Q: What does LAK on r2SCAN geometries give for an O atom (neighbours Zn at 1.94 Å (which has 5 O), Zn at 2.02 Å (4 O), In at 2.08 Å (5 O), Zn at 2.19 Å (4 O); 2.21 Å from the defect) at an O vacancy holding one H (charge -1; as H on metal; the missing O was bonded to 1 In and 3 Zn; nearest metals Ga at 1.5 Å, In at 1.8 Å, Zn at 2.5 Å, Zn at 2.6 Å and Zn at 3.3 Å) in amorphous In-Ga-Zn oxide (In:Ga:Zn = 1:1:4) (remark: such values missed their lab check; a learned potential made the glass; metals trap two of the electrons, and in HSE06 such forms are almost never as stable as charge +1)?
A: The oxygen-17 quadrupolar coupling C_Q is 3.43 MHz and the quadrupole asymmetry parameter η is 0.34.

Q: What does ωB97M-V//ωB97X-D3(BJ) give for MoO2HCl⁻(g) → Mo(O)HCl⁻(g) + O(g) (remark: not checked against measurements; unsure, as CCSD(T) disagrees)?
A: The 0 K dissociation energy is 6.82 eV.

Q: What does PBE0-D3(BJ)//ωB97X-D3(BJ) give for the gas-phase dissociation Ni(C2Me2)(CO)2 → Ni(CO)2 + MeC≡CMe (C2Me2: 2-butyne) (remark: not checked against measurements)?
A: The energy required to break the bond at T = 0 K is 1.61 eV.

Task: estimate the harmonic transition-state theory on rev-vdW-DF2 result for the reaction Al(CH3)3I* → Al(CH3)3* + I* on Mo(111) (remark: this method missed its lab check on barriers).
Answer: log10 of the forward rate constant in s⁻¹ at 200 °C 10.5, log10 of the forward rate constant in s⁻¹ at 300 °C 10.8, log10 of the forward rate constant in s⁻¹ at 400 °C 11.0 and log10(k_rev/s⁻¹) at 300 °C, per site at unit coverages -7.2

Task: estimate the r2SCAN-D4//ωB97X-D3(BJ) result for the gas-phase dissociative ionization e⁻ + AsH2(OEt) → AsH(OEt)⁺ + H + 2 e⁻ (remark: not checked against measurements).
Answer: thermochemical threshold at 0 K 10.74 eV

Task: estimate the transition-state theory on rev-vdW-DF2//r2SCAN+rVV10 result for HfI4 adsorbed on clean (111) facet of Pt (10 Pa gas pressure, 1.07 nm² cell) (remark: this method missed its lab check on desorption; its electronic state is in doubt).
Answer: log10 of the equilibrium fractional coverage of the molecular (non-dissociated) precursor state at 250 °C, ignoring its reactions 0.0

Task: estimate the RPBE//rev-vdW-DF2 result for a layer of F adatoms on the Si-terminated (10-11) surface of hexagonal MoSi2 (supercell area of 1.07 nm²) (remark: not checked against measurements; the surface itself rearranges).
Answer: average formation energy per adsorbed species at 3.7 per square nanometre, relative to F2 in the gas phase -3.68 eV, average formation energy per adsorbed species at 7.5 per square nanometre, relative to F2 in the gas phase -3.69 eV and average formation energy per adsorbed species at 11.2 per square nanometre, relative to F2 in the gas phase -3.69 eV

Q: What does r2SCAN give for Mo substituting for Si at the coincidence interface of tetragonal MoSi2(110) with TiN(001) (most stable site, 1.06 nm² per antisite atom, 6:12 coincidence of surface unit cells, 1.7° in-plane rotation, strain in TiN of 2.7% and -3.8%) (remark: an idealized interface, with no sites tried inside the TiN)?
A: The Voronoi cell volume of the Mo antisite atom is 14.5 Å3.

Task: estimate the rev-vdW-DF2 result for SiHOH(ads) → OH(ads) + SiH(ads) on Mo3Si(110) with Si termination (remark: this method missed its lab check).
Answer: activation energy from the adsorbed reactant 0.48 eV

Task: estimate the r2SCAN result for the P21/c monoclinic phase of ZrO2 with Cr dopants at 18.8% of cation sites and charge-neutralizing O vacancies at 4.69% of sites (relaxed lattice parameters and positions (zero stress), one Zr26Cr6O61 SQS, no configurational averaging).
Answer: orientationally averaged static dielectric constant, clamped cell 19.2, lowest principal static dielectric constant at constant strain 16.5, intermediate principal low-frequency dielectric constant at constant strain, ionic plus electronic 20.1 and ε_max^S (static, largest principal value) 21.0

Q: What does HSE06 (relaxed in HSE06) + transition-state theory with r2SCAN prefactors give for oxygen vacancy (V_O) in amorphous indium gallium zinc oxide with In:Ga:Zn = 1:3:2 (model 4 (168 atoms/cell)) (remark: a learned potential made the glass; not checked against measurements; corrected for the glass's own relaxation)?
A: The base-10 logarithm of the defect diffusivity in cm²/s at 100 °C in the +2 charge state is -21.4, the base-10 logarithm of the defect diffusivity in cm²/s at 200 °C in the +2 charge state is -17.0, the base-10 logarithm of the defect diffusivity in cm²/s at 300 °C in the +2 charge state is -14.2 and the base-10 logarithm of the defect diffusivity in cm²/s at 400 °C in the +2 charge state is -12.3.

Task: estimate the r2SCAN+rVV10 result for a Pca2_1 HfO2(111) ferroelectric capacitor with Rh(111) electrodes under short-circuit boundary conditions (6 cation monolayers, single-domain state, abrupt contacts to face-centred cubic Rh strained onto the film, P defined relative to centrosymmetric cubic fluorite) (remark: not checked against measurements).
Answer: zero-field surface-normal polarization of the local structure at mid-thickness (cubic fluorite taken as P = 0) 33.2 μC cm⁻², electric displacement field at the center of the film 33.5 μC cm⁻², out-of-plane strain at the film center relative to bulk with the same in-plane lattice parameters 0.1 % and average out-of-plane polar off-centering of cations relative to anions in the bulk 0.17 Å